Calculated properties

Task: estimate the DD-PBE0 on HSE06 geometries result for Ti on Mg's site in MgO [Fm-3m] (charge +1, spin 1/2, about D4h symmetry).
Answer: net unpaired spin on all magnesium atoms combined 0.01 electrons, net unpaired spin on all oxygen atoms combined 0.10 electrons and net unpaired spin on all titanium atoms combined 0.90 electrons

Q: What does harmonic transition-state theory on r²SCAN+rVV10//rev-vdW-DF2 give for CH* + C2* formation from CHCC* on the (10-11) plane of ε-TaN with a terminating N layer (remark: the same calculation in rev-vdW-DF2 missed its lab check on barriers)?
A: The decadic logarithm of the forward rate coefficient in s⁻¹ at 200 °C is -1.4, the decadic logarithm of the forward rate coefficient in s⁻¹ at 300 °C is 0.9, the decadic logarithm of the forward rate coefficient in s⁻¹ at 400 °C is 2.6 and the log10 of the reverse reaction rate per site in s⁻¹ at unit coverages and 300 °C is -6.8.

Q: What does DFT (LDA) give for Ce-substituted Pca2₁ HfO2, 12.5% of cation sites (clamped to the polar phase's (001) plane at -2% biaxial strain, in its own lowest orientation, one quasi-random Hf28Ce4O64 cell) (remark: not checked against measurements)?
A: The relative energy with respect to the ferroelectric Pca2_1 film is -24.9 meV per formula unit.

Task: estimate the DD-PBE0 on HSE06 geometries result for N_O-Sc_Hf in polar orthorhombic hafnium dioxide [Pca2_1, no. 29] (charge +1, spin 1/2, on the O site with 3 Hf at a mean 2.10 Å, about C1 symmetry, nucleus: N with 1 O at 1.39 Å, 1 Sc at 2.08 Å and 1 Hf at 2.19 Å, part of the defect and with the most spin) (remark: the electron may be partly the host's own).
Answer: isotropic part of the nitrogen-14 hyperfine tensor 27.6 MHz, axial part b of the ¹⁴N hyperfine interaction (A∥ = a_iso + 2b) 39.7 MHz, C_Q(¹⁴N) -7.35 MHz and local spin population from Voronoi analysis 0.772 electrons

Q: What does r²SCAN+rVV10 give for Nb_4 cluster on low-cristobalite SiO2(101) with 4.9 single silanol groups per square nanometre (unreacted with the surface) (remark: this method missed its lab check; may include a change of the surface itself; rests on an intact structure that is metastable against reacting with the surface; a lower structure may have been missed; the program warned about an electronic state; the heaped form may be barely stable, or a saddle)?
A: The energy change on going from the flat-lying to the heaped or upright form is 0.54 eV.

Q: What does r²SCAN molecular dynamics give for one impact of a neutral 25 eV Xe atom on Si0.5Ge0.5(100)-(2×1):Cl surface with one Cl bonded to each dimer atom (incident along the normal, aimed at a point 0.1 Å from the highest Si atom, on a line that passes 0.64 Å from Cl 1.9 Å above the top and 0.10 Å from Si at the top, slab at 0 K, depths below the host's highest atom, negative above it) (remark: one trajectory, not a mean)?
A: The kinetic energy (KE) of the substrate atoms at a simulation time of 63.2 fs is 13.77 eV, the kinetic energy (KE) of the substrate atoms at a simulation time of 82.7 fs is 12.74 eV, the kinetic energy (KE) of the substrate atoms at a simulation time of 210.9 fs is 5.81 eV, the kinetic energy (KE) of the substrate atoms at a simulation time of 336.9 fs is 5.49 eV, the kinetic energy (KE) of the substrate atoms at a simulation time of 456.9 fs is 4.95 eV and the kinetic energy (KE) of the substrate atoms at a simulation time of 612.9 fs is 4.29 eV.

Task: estimate the r²SCAN+rVV10 + harmonic transition-state theory on rescaled r²SCAN geometries and vibrations result for N migration by the interstitial mechanism in Au [Fm-3m] (under 1 bar of N2, as if the solution stayed dilute and no compound formed) (remark: the same calculation in r2SCAN missed its lab check on diffusivities).
Answer: log10 permeability in atoms/(m·s) at 100 °C -41.7, log10 permeability in atoms/(m·s) at 400 °C -14.9 and log10 permeability in atoms/(m·s) at 800 °C -2.4

Task: estimate the HISS result for near-interface V_O, amorphous HfO2 on 1L WSe2 (6.3 Å into the amorphous HfO2 from interface 1, total charge 0, reaction: among the atoms of the O vacancy + H2, a step that breaks Hf-O, Hf-O, Hf-O and Hf-H and forms Hf-H and Hf-O) (remark: one path at one site in one model; the start differs between HSE06 and r2SCAN; not checked against measurements).
Answer: E_FS − E_IS -0.08 eV

Q: What does rev-vdW-DF2 give for the band of the Ga-O stretch of OH bonded to Ga and Mo (one mode per cell) at the reacting site before the step O-H* + O-MoO2Cl* → (O)2MoO2* + HCl (earlier: MoO2Cl2 binds at O-H and loses Cl as HCl) on amorphous InGaZnO4 with 6.9 OH per nm² (1.2 nm² cell) (remark: one small patch, and a learned potential made the glass)?
A: The d_avg of the bonds involved in the stretching mode is 1.868 angstrom.

Task: estimate the hybrid DFT (HSE06) result for Ga on Hf's site near the interface of amorphous HfO2 on amorphous InGa3Zn2O8 (0.8 Å into the amorphous HfO2 from interface 2, at a site bonded to 6 O, Fermi level at the VBM of amorphous InGa3Zn2O8, against α-Ga and hcp Hf) (remark: one site in one model; a hybrid's energy for a metal is a doubtful reference; not checked against measurements).
Answer: E_f (q = +1) 5.18 eV, E_f (q = 0) 6.98 eV and E_f (q = -1) 7.73 eV

Task: estimate the r²SCAN on HSE06 geometries result for Ga_Hf-W_Hf in HZO (HfZrO4) [Pc, no. 7] (polar orthorhombic phase, Hf and Zr in alternate (001) planes, charge 0, spin 1/2, about C1 symmetry, nucleus: Hf with 7 O at 2.02 to 2.27 Å, 3.77 Å from the atom with the most spin) (remark: hardly checked against measurements for such a metal; the isotropic part lacks core polarization).
Answer: Hf-177 isotropic HFCC 3.53 MHz and ¹⁷⁷Hf anisotropic hyperfine parameter b (A∥ = a + 2b) 0.36 MHz

Task: estimate the harmonic transition-state theory on RPBE//rev-vdW-DF2 result for the reaction Rh(MeCp)(chd)* → Rh(cyclo[C(CH2)CHCHCHCH])(chd)* + H* on Rh(211) precovered with 11.2 H per nm² (1.78 nm² cell, chd: 1,3-cyclohexadiene) (remark: the saddle has no imaginary mode on a rigid slab; may be too fast, as any rise to the separated fragments isn't counted).
Answer: log10(s_r) at 300 °C, with s_r the reactive sticking coefficient without blocking by the layer -21.4

Q: What does DFT (r2SCAN) give for Rh diffusing by the vacancy mechanism in copper (Cu) [Fm-3m, no. 225] (on Cu's site, paired with a vacancy of Cu) (remark: this method missed its lab check on differences between solutes)?
A: The E_a for diffusion, equilibrium c_v is 2.41 eV and the extrinsic diffusion activation energy (fixed vacancy concentration) is 1.25 eV.

Q: What does DFT (LDA) give for tetragonal (P42/nmc) Hf0.25Zr0.75O2 with Al on 6.25% of the cation sites and compensating vacancies on 1.56% of the O sites (stress-free, one quasi-random Zr23Hf7Al2O63 cell) (remark: not checked against measurements; the cell is held, and may deform if free)?
A: The one third of the trace of the optical dielectric tensor is 5.36.

Q: What does DD-PBE0 on HSE06 geometries give for Nb_Zr-Sc_Zr in monoclinic zirconium oxide (charge -1, spin 1/2, about C1 symmetry, nucleus: Zr with 7 O at 2.06 to 2.27 Å, 3.32 Å from the atom with the most spin) (remark: hardly checked against measurements for such a metal; the isotropic part lacks core polarization)?
A: The ⁹¹Zr anisotropic hyperfine coupling constant b (A∥ = a + 2b) is -0.39 MHz.

Task: estimate the DFT (r2SCAN) result for an In atom (bonded to 6 O at 2.09 to 2.30 Å) in amorphous In-Ga-Zn oxide (In:Ga:Zn = 5:1:6) (defect-free, quenched sample 7) (remark: such values missed their lab check, which had only other elements; a learned potential made the glass).
Answer: ¹¹⁵In nuclear quadrupole coupling constant (C_Q) -167 MHz and quadrupole asymmetry parameter η 0.48

Task: estimate the optB86b-vdW on r²SCAN geometries result for Re diffusing by the vacancy mechanism in molybdenum monocarbide (MoC) [P-6m2, no. 187] (on Mo's site, paired with a vacancy of Mo, rich limits set by the pure elements or spontaneous vacancies, ignoring other compounds) (remark: the same calculation in r2SCAN missed its lab check; a structure wasn't relaxed in its final electronic state; diffusion in real samples may be far faster).
Answer: diffusion activation energy at the equilibrium vacancy concentration under Mo-rich conditions 9.35 eV and diffusion activation energy at the equilibrium vacancy concentration under C-rich conditions 8.90 eV

Task: estimate the DFT (r2SCAN) result for an O atom (bonded to 1 Ga and 3 Zn; 3.76 Å from the defect) at an O vacancy (charge +2; the missing O was bonded to 4 Zn; nearest metals Zn at 2.1 Å, Zn at 2.4 Å, Zn at 2.5 Å, Zn at 2.5 Å and Zn at 3.0 Å) in amorphous Ga-Zn oxide (Ga:Zn = 1:5) (remark: such values missed their lab check; a learned potential made the glass).
Answer: C_Q(¹⁷O) -2.03 MHz and quadrupole asymmetry parameter η 0.81

Task: estimate the hybrid DFT (HSE06) result for V_N near the Si3N4/Al0.25Ga0.75N interface on the polar faces of Al0.25Ga0.75N (5.9 Å into the Al0.25Ga0.75N from interface 2, the N face, (000-1), of Al0.25Ga0.75N against Si3N4, at a site bonded to 2 Al + 2 Ga) (remark: one site in one model; this method missed its lab check; includes rebonding).
Answer: vertical charge transition level above the Al0.25Ga0.75N VBM (charge 0 → -1) 4.30 eV, relaxation energy after the vertical transition from charge 0 to -1 0.72 eV, vertical charge transition level above the Al0.25Ga0.75N VBM (charge -1 → 0) 1.34 eV, relaxation energy after the vertical transition from charge -1 to 0 2.24 eV and ΔQ between the relaxed geometries of charge states 0 and -1 9.2 amu^½ Å

Task: estimate the HSE06//r²SCAN+rVV10 result for the initially bare monoclinic WO3 (001) surface at a HBr coverage of 5.5 nm⁻² (1.08 nm² cell).
Answer: shift of the vacuum level from the unmodified surface, relative to the potential deep in the slab -0.17 eV

Task: estimate the r²SCAN+rVV10 result for polar Pca2₁ Hf0.5Zr0.5O2 with cation-site fractions of 3.12% Sc and 3.12% P (stress-free, one quasi-random Hf15Zr15ScPO64 cell, uniform polarization reversal with oxygen crossing the cation planes, through Pbcm) (remark: not checked against measurements).
Answer: polarization switching barrier 152.3 meV per formula unit, energy difference between the reversed and initial states at fixed dopant positions 2.7 meV per formula unit and c-axis spontaneous polarization, half the polarization change on switching 74.3 μC cm⁻²

Q: What does r²SCAN+rVV10 on rescaled r²SCAN geometries give for one F atom captured by the Ti monovacancy in Ti2AlC (titanium aluminum carbide) [P6_3/mmc, no. 194] (F next to 3 Ti, one Al atom moved from its own site to a site of Ti, including the vacancy's formation, F taken from HF with release of H2, removed Ti referred to the pure element) (remark: not checked against measurements)?
A: The solution energy E_sol excluding zero-point energy is 2.25 eV and the energy of solution corrected for zero-point vibrations using r2SCAN frequencies is 2.19 eV.

Q: What does binary-encounter-Bethe (BEB) theory on G0W0 levels//ωB97X-D3(BJ) give for gaseous ZrCpH2 (name: (cyclopentadienyl)dihydridozirconium) (remark: not checked against measurements)?
A: The total electron ionization cross section at 8 eV is 0.251 Å², the total electron ionization cross section at 10 eV is 0.824 Å², the total electron ionization cross section at 12 eV is 2.46 Å², the total electron ionization cross section at 15 eV is 4.93 Å², the total electron ionization cross section at 20 eV is 8.96 Å² and the total electron ionization cross section at 30 eV is 14.2 Å².

Task: estimate the DFT (r2SCAN) result for an O atom (bonded to 4 In at 2.10 to 2.44 Å) in amorphous In-Ga-Zn oxide (In:Ga:Zn = 10:1:1) (defect-free, quenched sample 7) (remark: such values missed their lab check; a learned potential made the glass).
Answer: C_Q(¹⁷O) -1.85 MHz and quadrupole asymmetry parameter η 0.76

Q: What does hybrid DFT (HSE06) give for Ti_Ga-V_O in monoclinic gallia (on the Ga site with 6 O neighbours at a mean 2.00 Å and the O site with 3 Ga neighbours at a mean 1.87 Å, net spin 0 μB at charge +1 and 1 μB at charge 0) (remark: the pair isn't bound at some charges; the host also self-traps holes; such barriers missed their lab check, and real ones can be far lower)?
A: The classical hole-capture energy barrier from the crossing of the configuration-coordinate curves, initial charge 0 is 1.52 eV and the Marcus barrier for valence-band hole capture by the 0 charge state is 1.08 eV.

Q: What does CCSD(T)//ωB97X-D3(BJ) give for the gas-phase dissociative ionization e⁻ + ZnH(NHtBu) → Zn(NHtBu)⁺ + H + 2 e⁻ (remark: not checked against measurements)?
A: The 0 K thermochemical threshold energy is 10.81 eV.

Q: What does rev-vdW-DF2 give for an ordered monolayer of the carboxylic acid C7H6O2 (R-COOH → RCOO* + H*, R = phenyl, H* on a surface anion) on bare wurtzite ZnO(10-10) (2.39 molecules per nm², 2 per cell) (remark: this kind of calculation missed its lab check; such tilts were far too large)?
A: The mean chain tilt from the substrate normal is 56 °.

Task: estimate the DD-PBE0 on HSE06 geometries result for Ti on Al's site in wurtzite AlN [P63mc] (charge 0, spin 1/2, about Cs symmetry, nucleus: N with 3 Al at 1.86 to 1.88 Å and 1 Ti at 2.00 Å, 2.0 Å from the atom with the most spin, mean of 2 alike).
Answer: isotropic part of the nitrogen-14 hyperfine tensor -2.44 MHz, axial part b of the ¹⁴N hyperfine interaction (A∥ = a_iso + 2b) 1.06 MHz, C_Q(¹⁴N) -0.60 MHz and local spin population from Voronoi analysis 0.020 electrons

Task: estimate the r²SCAN ΔSCF on HSE06 geometries result for a Hf atom (bonded to 7 O at 2.01 to 2.71 Å; 2.7 Å from the defect's centre; 3.9 Å into the amorphous HfO2 from the interface) at interstitial H (charge +1; 1.8 Å into the amorphous HfO2 from the interface) in a stack of HfO2 on InGaZn4O7 (both amorphous) (remark: atoms' shifts narrowly missed their lab check; one small model of the interface; the frozen core made Hf's shifts 21% too large in test molecules).
Answer: Hf 4f core-level shift with respect to the mean binding energy in the interior of a-HfO2 without the defect 0.55 eV

Q: What does TASK give for V_Al near the Al0.25Ga0.75N/GaN(0001) interface, with the Al0.25Ga0.75N pseudomorphic (6.1 Å into the Al0.25Ga0.75N from interface 2, the N face, (000-1), of GaN against Al0.25Ga0.75N, at a site bonded to 4 N) (remark: one site in one model; a metastable level in HSE06; the defect moves or rebonds away from this site; the same calculation in HSE06 missed its lab check)?
A: The +3/+2 CTL relative to the GaN VBM is 0.59 eV.

Task: estimate the TASK on r²SCAN geometries result for c-SrTiO3:Ce (Pm-3m) with Ce_Sr on 6.25% of Sr sites, 1.0×10²¹ cm⁻³ (periodic array of neutral dopants, at the undoped r2SCAN lattice, no spin-orbit coupling) (remark: not checked against measurements; forms that distort the whole host were lower).
Answer: electron Fermi energy (E_F − E_c) from the unperturbed host band structure at the same carrier concentration 0.137 eV and electronic density of states at E_F from the undoped band structure, rigidly filled with the same number of conduction electrons 1.5e+22 per eV per cm³

Q: What does r²SCAN+rVV10 give for rock-salt CaO with 2 Be for Ca in 16 formula units (one quasi-random cell, stress-free, space group P-1) (remark: not checked against measurements)?
A: The ECN of Ca is 5.7, the maximum calcium offset with respect to its site in the ideal structure is 0.23 angstrom and the maximum oxygen offset with respect to its site in the ideal structure is 0.46 angstrom.